First-principles data

According to r2SCAN with a full core hole, an O atom (neighbours Zn at 1.96 Å (which has 4 O), Zn at 1.98 Å (4 O), In at 2.06 Å (5 O)) in amorphous InGaZnO4 of low density (5.53 g/cm³) (defect-free, quenched sample 5, 1 eV broadening, energy scale calibrated to ZnO's measured peak) (remark: such values missed their lab check; a learned potential made the glass) has an onset energy of the oxygen K-edge NEXAFS spectrum at the 0.25 Mb level of 530.67 eV, an O K-edge XAS intensity-weighted average energy (IWAE, 528–548 eV) of 538.36 eV, an oxygen K-edge absorption peak energy (1st of 2 peaks) of 534.3 eV and a position of the 2nd of 2 oxygen K-edge absorption peaks of 540.9 eV.